compound, symmetry, method, net magnetic moment μ [μB per atom]
Cd₃TeO₅, "P1̄, no. 2", r2SCAN+rVV10, 0.00